Calculated properties

When rhombohedral MgPt6Ga8 (R-3) is calculated with r2SCAN meta-GGA, the K0 is 149 GPa.
When Cs2NaZrI6 (C2/m) is calculated with r²SCAN+rVV10, the E_f is -1.43 eV/atom.
When orthorhombic PtSn2 (Pnnm) is calculated with r2SCAN meta-GGA, the imaginary part of the dielectric constant due to interband transitions at 0.5 eV is 54, the imaginary part of the dielectric constant due to interband transitions at 0.75 eV is 31, the imaginary part of the dielectric constant due to interband transitions at 1 eV is 22, the imaginary part of the dielectric constant due to interband transitions at 1.25 eV is 16, the imaginary part of the dielectric constant due to interband transitions at 1.5 eV is 11 and the imaginary part of the dielectric constant due to interband transitions at 2 eV is 12.
We ran r2SCAN meta-GGA on Sc3Pt5 (Cmmm) and found that its K0 is 171 GPa.